crystal & symmetry & functional & result \\
\hline
Hf$_{2}$CSi & P6$_{3}$/mmc & PBEsol & ΔE$_{f}$ -0.86 eV per atom \\
ScTaB$_{2}$ & Amm2 & PBEsol & DOS within ~0.2 eV of E$_{F}$ 0.470 states/eV per atom; Fermi velocity averaged over the Fermi surface 4.013 10⁵ m/s; VRH shear modulus G 176.2 GPa; aggregate Young's modulus Y (VRH) 408.7 GPa; isotropically averaged Drude plasma energy 4.457 eV; ρ$_{0λ}$ averaged over transport directions 12.16 10⁻¹⁶ Ω m² \\